A (011)-oriented surface of Y$_{3}$WO$_{7}$ in C222$_{1}$ was studied in r2SCAN meta-GGA, where its surface formation energy equals 0.92 J/m^2. Within r2SCAN meta-GGA, a (210)-oriented surface of Zn$_{2}$Ge$_{2}$AsP$_{3}$ in C2 is found to have a surface formation energy of 0.88 J/m^2. The (10-2) surface of ScTa3N6 in P21/m was studied in r2SCAN meta-GGA, where its surface formation energy equals 0.98 J/m^2. Within r2SCAN meta-GGA, a (20$\bar{1}$)-oriented surface of AlHf$_{6}$N$_{3}$ in P2$_{1}$/m is found to have a surface formation energy of 1.60 J/m^2. A (11$\bar{2}$0)-oriented surface of Fe$_{5}$Co$_{2}$ in R$\bar{3}$m was studied in r2SCAN meta-GGA, where its surface formation energy equals 2.66 J/m^2. A (01$\bar{1}$5)-oriented surface of Zr$_{5}$Sn$_{2}$C$_{3}$ in R$\bar{3}$m was studied in r2SCAN meta-GGA, where its surface formation energy equals 1.83 J/m^2. Within r2SCAN+rVV10, a (11$\bar{2}$3)-oriented surface of LiBaAs in P$\bar{6}$m2 is found to have a surface formation energy of 0.75 J/m^2. A (110)-oriented surface of Li$_{2}$CdSiS$_{4}$ in Pmn2$_{1}$ was studied in r2SCAN meta-GGA, where its surface formation energy equals 0.34 J/m^2. A (411)-oriented surface of tetragonal pentamolybdenum trisilicide in I4/mcm was studied in GGA-PBEsol, where its surface formation energy equals 2.75 J/m^2. A (312)-oriented surface of Ta$_{4}$CoBe in I422 (no spin) was studied in r2SCAN meta-GGA, where its surface formation energy equals 2.90 J/m^2. Within r2SCAN meta-GGA, a (001)-oriented surface of TaNb$_{2}$Au in Cmmm is found to have a surface formation energy of 1.68 J/m^2. The (110) surface of CdZn4O5 in Cmc21 was studied in r2SCAN meta-GGA, where its surface formation energy equals 1.09 J/m^2.